DFT results

We ran WC on Ba<sub>2</sub>SrB<sub>2</sub>O<sub>6</sub> in C2/m and found that its electron effective mass is 0.61 electron masses. We ran PBEsol+D3(BJ) on an atomically thin sheet of AlPSiS in P3m1 (1L nanosheet) and found that its electron effective mass is 0.76 electron masses. We ran DFT (PBEsol) on MgCd<sub>2</sub>Zn<sub>2</sub>S<sub>5</sub> in Imm2 and found that its electron effective mass is 0.17 electron masses. When LaLuO3 in P63/mmc is calculated with r2SCAN meta-GGA, the electron effective mass is 0.44 electron masses. We ran MVS on CaZnAsCl in R-3m and found that its electron effective mass is 0.38 electron masses. We ran DFT (PBEsol) on AgAl3P2Te2 in P-4m2 and found that its electron effective mass is 0.40 electron masses. We ran r2SCAN meta-GGA on NaLiMnBr<sub>2</sub>Cl<sub>2</sub> in Pm (remark: doubtful) and found that its electron effective mass is 2.03 electron masses. We ran r2SCAN+D4 on Sb<sub>6</sub>SSe<sub>3</sub>Te<sub>5</sub> in Cm and found that its electron effective mass is 0.18 electron masses.